bare Cu(111) slab, surface Cu atom (bonded to 9 Cu, and to Hf of the adsorbate; 0.3 Å below the adsorbate-free surface's top heavy atom) beside intact adsorbed HfBr4, adsorbate coverage of 1.14 per nm² / r2SCAN ΔSCF on r2SCAN+rVV10 geometries (remark: its lab check passed, but had no case like this) / Cu 2p3/2 BE (vs. E_F, one-point calibration to experiment): 933.37 eV / ΔBE(Cu 2p3/2) vs. the substrate peak: 0.57 eV / initial-state contribution to the Cu 2p3/2 core-level shift relative to the substrate peak: 0.86 eV / Cu 2p3/2 final-state shift vs. the substrate line: -0.29 eV
amorphous In-Ga-Zn oxide (In:Ga:Zn = 1:2:1), Zn atom (with a share of the trapped electrons; neighbours O at 1.98, 2.12 and 2.18 Å; nearest metal Zn at 2.47 Å; 3.6 Å from the defect) at interstitial H (charge -1; as a hydroxyl; nearest metals Ga at 2.5 Å, Ga at 2.6 Å, Ga at 2.6 Å, In at 2.7 Å and Ga at 3.4 Å) / HSE06 ΔSCF on r2SCAN geometries (remark: not checked against measurements; a learned potential made the glass; metals trap two of the electrons, and in HSE06 such forms are almost never as stable as charge +1; includes a lasting rearrangement of the glass; without the cell's charged background, about 0.2 eV higher per unit of positive charge) / Zn 2p core-level binding energy shift relative to the Zn average in the defect-free film: 0.11 eV
polar o-phase HfO2 (Pca2_1) doped with Y on 6.25% of cation sites, with 1.56% of the O sites vacant for charge compensation and a further 3.12% vacant uncompensated, 0 GPa, Hf30Y2O61 quasirandom supercell, single configuration / hybrid DFT (HSE06) (remark: not checked against measurements; an electronic state is unsure) / calculated bandgap energy (counting any defect levels): 1.55 eV
Si dangling bond (backed by three O) with As in place of the Si near the interface of SiO2 on Si(001), 3.1 Å deep in a-SiO2, measured from interface 1 / DFT (r2SCAN) (remark: one site in one model; not checked against measurements) / passivation reaction energy (negative if exothermic) exchanging atoms with grey As and Si (Fermi level at mid-gap of Si): 1.77 eV